First-principles data

splitting of CHC(C)O* into co-products CCO* and CH* on the (100) face of iridium was studied in r2SCAN+rVV10//rev-vdW-DF2 (remark: not checked against measurements), where its reaction energy (each species adsorbed separately) equals -1.13 eV.

The etch step (*Ge)GeF3 + *Ge-F → *Ge + *Ge + GeF4(g) (GeF4 leaving, with a neighbour's F; once the site has reacted with 2 F2) on Ge(110), with one F on each top Ge atom (1.36 nm² cell) was studied in r2SCAN+rVV10 (remark: this method missed its lab check on desorption; may include the relief of strain in an etched pit; other bonds change too), where its reaction energy (to the separated products) equals 0.99 eV.

SiH3Cl* → SiH3* + Cl* on I-precovered, Si-terminated tetragonal MoSi2(112) (5.6 I/nm²) (A = 1.24 nm²) was studied in RPBE//rev-vdW-DF2 (remark: not checked against measurements; the surface itself rearranges; the search may have missed a lower arrangement of the layer), where its reaction energy (each species adsorbed separately) equals 1.43 eV.

the dissociation of adsorbed Pt(CH3) into adsorbed Pt(CH2) and H on Pt(111) was studied in rev-vdW-DF2 (remark: this method puts whole depositions too far uphill), where its reaction energy (each species adsorbed separately) equals 0.04 eV.

Rh–CF3C(O)CC(CF3)O bond cleavage in Rh(CF3C(O)CC(CF3)O)(CO)2*, yielding Rh(CO)2* and CF3C(O)CC(CF3)O*, on Rh(211) was studied in optB88-vdW//rev-vdW-DF2 (remark: this method puts whole depositions too far uphill), where its reaction energy (each species adsorbed separately) equals 0.15 eV.

Within r2SCAN+rVV10//rev-vdW-DF2, cleavage of SiH2I2* into SiHI2* and H* on NiSi(111) with Ni/Si termination and 1.9 preadsorbed EtCp per nm² (A = 1.54 nm²) (remark: not checked against measurements) is found to have a reaction energy (each species adsorbed separately) of -1.14 eV.

PF3(ads) → PF2(ads) + F(ads) on CoSi2(110) with mixed Co/Si termination was studied in rev-vdW-DF2 (remark: not checked against measurements), where its reaction energy (each species adsorbed separately) equals 0.03 eV.

The reaction O-AlEt2* + OH → O-AlEt(OH)* + Et (ligand's substitution by a radical; following O-H* + AlEt3 → O-AlEt2* + C2H6; the grafted Al is bonded to one O and one OH of the surface) on (0001)-oriented α-Al2O3 with a hydroxylated surface, 15.3 bridge-bonded OH per nm² (surface supercell of 1.37 nm²) was studied in rev-vdW-DF2//r2SCAN+rVV10 (remark: not checked against measurements), where its reaction energy (from the separated reactants to the separated products) equals -2.59 eV.

Within rev-vdW-DF2 on r2SCAN+rVV10 geometries, the reaction Si-H + HBr → Si-Br + H2 of one molecule with one Si-H bond in silicon (amorphous, hydrogenated, 10 at.% H, cell formula H12Si108) (one bond chosen as typical (1.5 Å), attacked Si coordinated by 2 H and 2 Si, leaving H by 1 Si) (remark: the same calculation in r2SCAN+rVV10 missed its lab check on reaction energies; a learned potential made the glass; some cells of the glass have a lower form; the molecule splits at another bond first) is found to have a reaction energy (from the free gas and the empty glass, with the by-product removed to the gas, negative if favourable) of -0.30 eV.

the decomposition Al(CH3)3I* → Al(CH3)2I* + CH3* on CuAl(001) in its η2 phase (Al/Cu-terminated, axes b < c < a) was studied in rev-vdW-DF2 (remark: this method puts whole depositions too far uphill), where its reaction energy (each species adsorbed separately) equals -0.76 eV.

Within rev-vdW-DF2, the reaction cyclo[CCHCHCHCHCH]* → cyclo[CCCHCHCHCH]* + H* on Si/Ti-terminated C54-TiSi2(131) (axes a < b < c) (remark: not checked against measurements) is found to have a reaction energy (each species adsorbed separately) of 0.20 eV.

Within PBE0-D3(BJ) on r2SCAN+rVV10 geometries, the reaction Si-C + HBr → Si-Br + H-C of one molecule with one Si-C bond in Si32C16O48H32 model of organosilicate glass (SiCOH) in which one bridge in four is CH2 (at a typical Si–C linkage of 1.85 Å, target Si bonded to 2 O and 2 C, leaving C to 2 H and 2 Si, with Si–C–X angles of 110°, 110° and 111°) (remark: the same calculation in r2SCAN+rVV10 missed its lab check on reaction energies; the glass is a bond-switching model) is found to have a reaction energy (from the free gas and the empty glass, negative if favourable) of -0.02 eV.

Within r2SCAN+rVV10//rev-vdW-DF2, the reaction HCHO* → HCO* + H* on Ru(0001) precovered with 1.3 cod per nm² (1.59 nm² cell, cod: 1,5-cyclooctadiene) (remark: not checked against measurements) is found to have a reaction energy (each species adsorbed separately) of -0.42 eV.

Within rev-vdW-DF2, the reaction Al(CH2CHCH2)I* → AlI* + CH2CHCH2* on Al-terminated Ni2Al3(10-11) (remark: this method puts whole depositions too far uphill) is found to have a reaction energy (each species adsorbed separately) of -0.25 eV.

Within rev-vdW-DF2, the surface reaction CH3CH2OH(ads) → CH3CHOH(ads) + H(ads) on Cp-covered Mo(110) (2.3 Cp nm⁻²) (A = 1.75 nm²) (remark: not checked against measurements) is found to have a reaction energy (each species adsorbed separately) of -0.43 eV.

Within rev-vdW-DF2, the reaction AlCl2* → AlCl* + Cl* on Al/Co-terminated CoAl(110) precovered with 5.5 P per nm² (0.91 nm² cell) (remark: this method puts whole depositions too far uphill; the program warned about an electronic state) is found to have a reaction energy (each species adsorbed separately) of 0.82 eV.